Simulation summary

[DFT (r2SCAN)] Ta2MoPt (P4/mmm): cell length a = 3.275 Å, unit-cell parameter c = 6.211 Å, mass density = 16.28 g cm⁻³, mean distance to the closest neighbouring atom = 2.775 Å, mean nearest-neighbour (NN) distance of tantalum for a coordination number of 14 = 2.973 Å
[hybrid DFT (HSE06)] NbPtSi (Pnma), (001) surface plane, 11.0 Å thick layer: density of states within about 0.2 eV of the Fermi energy = 0.496 states/eV per atom
[DFT (r2SCAN)] PdIn (Pm-3m), Pd-site Y (Y_Pd), on 1 of 16 sublattice sites: substitution energy E_sub = 1.06 eV
[hybrid DFT (HSE06)] La2W2O9 (P-1), Eu substituting for La (site 1 of 2), 1 in 4 (remark: doubtful): calculated largest eigenvalue gap in the neighborhood of the Fermi level = 2.326 eV
[SevenNet-0+D3(BJ) (machine-learned potential)] BaSi2 (P4332), Na substituting for Si, 1 in 16: substitution energy E_sub = 0.85 eV
[hybrid DFT (HSE06)] BiNbO4 (P-1), Ag substituting for Bi (6-fold site), 1 in 4: cell length a = 5.469 Å, unit-cell parameter b = 7.935 Å, unit-cell parameter c = 7.652 Å, mean distance between the dopant and its 6 nearest neighbours = 2.287 Å, volume change per atom = -2.182 %
[DFT (PBEsol)] Tl5BiTe4, thin (110)-oriented layer, about 9 Å thick, orientation given in the ordered crystal's axes, with indium in place of the outermost thallium: electron affinity (EA) = 3.84 eV
[r²SCAN+rVV10] scheelite-type scandium vanadate, vanadium-site Te (Te_V), on 1 of 4 sublattice sites: net μ_spin per cell = 1 Bohr magnetons, maximum local spin moment = 0.401 Bohr magnetons
[optB88-vdW] AuHS (Aem2), sheet, 1 layer: ionisation energy = 4.89 eV
[DFT (r2SCAN)] Co2NiAl (I-4m2): net magnetic moment μ = 0.80 μB/atom
[hybrid DFT (HSE06)] Ba2PbF6 (Immm), (001) surface plane, 19.2 Å thick layer: electron affinity (EA) = 0.47 eV
[HISS] Sc3ZnO (P6_3/m), neutral C at an interstitial site (C_i), calculated in a cell of 30 atoms: density of states within about 0.4 eV of the Fermi energy = 0.534 states/eV per atom
[rev-vdW-DF2] Sb2Ga2STeSe4 (Cm): calculated energy gap = 0.00 eV
[hybrid DFT (HSE06)] NbNiAs, thin (100)-oriented layer, approximately 9 Å thick, with P on the outermost As sites: calculated energy gap = 0.00 eV
[DFT-LDA] monoclinic indium vanadate (C2/m), In-site Au (Au_In) (site 1 of 2), on 1 of 4 sublattice sites (remark: doubtful: it includes the strain energy of another functional's geometry): substitution energy E_sub = 5.61 eV
[r²SCAN+rVV10] MgY2ScC (P4/mmm), Sc-site Hf (Hf_Sc), on 1 of 6 sublattice sites: density of states within about 0.4 eV of the Fermi energy = 0.772 states/eV per atom